{"formula": "CoWZrSi2(100)", "sg": "I-4m2", "case": "5.6 Å thick film", "xc": "BLYP", "electron work function [eV]": 3.78}